Computed values

[rSCAN] hexagonal BP (boron monophosphide) (P6_3/mmc, no. 194), sheet, 2 layers: electron affinity = 4.86 eV
[PBE+rVV10L+U] CrBr2Cl, sheet: electron affinity = 4.60 eV
[HSE06@PBE] 4H-cadmium(II) iodide, sheet, 3 layers: electron affinity = 3.71 eV
[revPBE] Na2CuF4 (P21/c), (010) surface, 13.8 Å film: electron affinity = 3.97 eV
[r²SCAN] trigonal LiGaS2 (lithium gallium sulfide) (P3m1, no. 156), (11-20)-oriented surface, 15.2 Å film: electron affinity = 4.20 eV
[r²SCAN] (010)-oriented monoclinic Al3NPSb surface (Cm, no. 8), 5.4 Å film: electron affinity = 4.53 eV
[r²SCAN+rVV10] (11-20)-oriented trigonal AlIn2Sb2As surface (P3m1, no. 156), 11.1 Å film: electron affinity = 4.10 eV
[GGA-PBE] (100)-oriented orthorhombic ZnMgO2 surface (Pmn2_1, no. 31), 5.0 Å film: electron affinity = 3.48 eV
[PBE+D4] Sr2CaF6 (P-3m1), (11-20) surface, 7.9 Å film: electron affinity = 0.93 eV
[HSE06@PBE] In2SeS (P3m1), sheet, 2 layers: electron affinity = 4.34 eV
[GGA-PBE] (110)-oriented 3C-aluminium nitride surface, 9.3 Å film: electron affinity = 3.08 eV [experiment: AlN (wurtzite, P63mc): electron affinity 1.9 eV (298 K)]
[r²SCAN] MoW3S8 (R3m), sheet, 1 layer: electron affinity = 4.11 eV
[HSE06@PBE] SnGeSi4 (Imm2), (010) surface, 6.0 Å film, hydrogen-capped: electron affinity = 2.87 eV
[PBE+D3(BJ)] orthorhombic chromium diiodide, sheet, 1 layer: electron affinity = 4.25 eV
[HSE06@PBE] MoW2S6, neutral Mo-on-W antisite (site 1 of 2) in a sheet, 27-atom cell: electron affinity = 3.53 eV
[HSE06@PBE] AuTlI4 (P21/c), sheet, 2 layers: electron affinity = 5.44 eV